First-principles data

crystal	space group	system	theory	bonds cut per unit area of the cleavage plane [per nm²]	elastic stiffness C′_33 (x′_3 along the plane normal) [GPa]
GaAs	F-43m	(111) cleavage, cleavage between adjacent Ga and As planes spaced 2.46 Å apart	DFT (r2SCAN)	7.2	151